According to HSE06 with spin–orbit coupling, an In0.25Al0.75N/Al0.625Ga0.375N heterostructure, pseudomorphic on GaN(10−10) has a theoretical Eg(Al0.625Ga0.375N) of 4.29 eV.

At the HSE06 with spin–orbit coupling level, an In0.25Al0.75N/Al0.625Ga0.375N heterostructure, pseudomorphic on Al0.75Ga0.25N(10−10) shows a theoretical Eg(Al0.625Ga0.375N) of 4.65 eV.